* oxygen vacancy (V_O) in the vicinity of the Al2O3/Al0.25Ga0.75N(0001) interface, 2.7 Å into the amorphous Al2O3 from interface 1, the Ga face, (0001), of Al0.25Ga0.75N against Al2O3, total charge +2, reaction: H in the O vacancy + H on a nearby anion → the vacancy + H2: r²SCAN + harmonic transition-state theory (remark: one path at one site in one model; the products have a lower arrangement; only H's modes are counted, with one too many at the saddle; no tunnelling; not checked against measurements) reverse H/D kinetic isotope effect at 125 °C 1.2, reverse H/D kinetic isotope effect at 400 °C 1.1
* unsaturated bond on a Si atom bonded to three other Si atoms, close to the interface of Si2N2O on Si(001), 1.0 Å into the Si from interface 2, total charge 0, reaction: Si• + H2O → Si-OH + H: r²SCAN + harmonic transition-state theory (remark: one path at one site in one model; the bonds that change differ from those named; the released atom ends up bonded, not free; only H's modes are counted; no tunnelling; not checked against measurements) reverse H/D kinetic isotope effect at 125 °C 2.6, reverse H/D kinetic isotope effect at 400 °C 1.9
* unsaturated Si bond on an Si atom bonded to one Ge, one O and one Si near the interface of HfO2/SiO2 on Si0.5Ge0.5(001) with the in-plane lattice constant of Si, 0.7 Å into the Si0.5Ge0.5 from interface 1, the upper (001) face of Si0.5Ge0.5 against SiO2, total charge +1, reaction: Si-H → bare Si + H in a nearby bond: r²SCAN + harmonic transition-state theory (remark: one path at one site in one model; only H's modes are counted; no tunnelling; the same calculation in HSE06 missed its lab check) reverse H/D kinetic isotope effect at 125 °C 1.8, reverse H/D kinetic isotope effect at 400 °C 1.5
* oxygen vacancy (V_O) close to the interface of gallium-terminated GaAs(001) with HfO2, 0.1 Å into the GaAs from interface 1, the upper cation-terminated (001) face of GaAs against HfO2, total charge 0, reaction: the O vacancy + H2 → 2 H on its cations: r²SCAN + harmonic transition-state theory (remark: one path at one site in one model; the products have a lower arrangement; only H's modes are counted; no tunnelling; not checked against measurements) reverse H/D kinetic isotope effect at 125 °C 1.7, reverse H/D kinetic isotope effect at 400 °C 1.5